crystal & symmetry & system & functional & computed E$_{g}$ [eV] & lab value \\
\hline
tetragonal CHN & I4mm & - & rev-vdW-DF2 & 6.43 & - \\
Cr$_{2}$TaNbC$_{4}$ & Imma & Imma order with 46% unlike pairs & HSE06 & 0.00 & - \\
KSbI4 & C2/m & +1.5% biaxial strain in the (100) plane, other dimensions held & GLLB-SC & 2.48 & - \\
GaAl$_{3}$P$_{2}$As$_{2}$ & Cmm2 & - & HSE06 & 1.94 & - \\
BiNbO4 & C2/c & -0.75% biaxial strain in the (010) plane & HSE06 & 3.74 & unstrained BiNbO4 (phase not stated): band gap = 2.6 eV \\
MgZnMo2N4 & P-3m1 & -2.4% uniaxial strain along [0001] & r2SCAN+rVV10 & 0.79 & - \\
Pd6BiAs & R-3m & +1.5% uniaxial strain along [0001], other dimensions held & r2SCAN & 0.00 & - \\
ZnSe (zinc selenide) & R3m & +0.5% biaxial strain in the (0001) plane & PBEsol & 1.24 & ZnSe (F-43m): band gap = 2.7 eV (p-type) \\
C5H4Br2OS2 & C2/c & at 2 GPa & GW (G0W0@PBE) & 3.91 & - \\
In5AlGa2PAs7 & Pm & -4.5% biaxial strain in the (100) plane & GW (G0W0@HSE06) & 0.86 & - \\
Sn$_{3}$Br$_{2}$I$_{4}$ & P-3m1 & at 2 GPa & LDA & 1.32 & - \\
PbZrO$_{3}$ (lead zirconate) & R-3c & on the lattice of CaZrO3 & r2SCANh & 4.03 & - \\